Crystal & Space group & System & Theory & Result \\
\hline
trigonal PbBr$_{2}$ & #156 & sheet, 4 ML & r2SCAN+rVV10 & mean distance to the nearest neighbour 3.041 Å; height between the outermost atoms 22.13 Å; mean spacing of the layers 6.261 Å \\
rhombohedral BiSb(11-20) surface & #160 & 11.2 Å thick layer & PBE & mean distance to the nearest neighbour 2.931 Å; distance between the film's outermost nuclei 8.684 Å; shortest distance between two atoms 2.832 Å \\
NaCl-type BaTe(110) surface & - & 9.8 Å thick layer & PBEsol & mean distance to the nearest neighbour 3.355 Å; distance between the film's outermost nuclei 7.342 Å; shortest distance between two atoms 3.334 Å \\
NaCl-type BaO(001) surface & - & 11.2 Å thick layer & PBEsol & mean distance to the nearest neighbour 2.583 Å; distance between the film's outermost nuclei 8.261 Å; shortest distance between two atoms 2.567 Å \\